[DFT (PBEsol)] BiCuS (space group #1) (remark: without LO-TO splitting): highest-frequency Γ mode without LO–TO splitting = 326 cm^-1